{"compound": "a Si vacancy with added 4 H near the interface of SiO2 on the polar faces of 4H-SiC", "system": "0.7 Å into the 4H-SiC from interface 1, the Si face, (0001), of 4H-SiC against SiO2", "method": "HISS", "remark": "one site in one model; the defect moves or rebonds away from this site; includes a wider rearrangement of the stack; its depth differs with its charge; not checked against measurements", "binding energy against dissociation into 4 free H atoms (positive = bound), with charge +1 conserved [eV]": 10.18}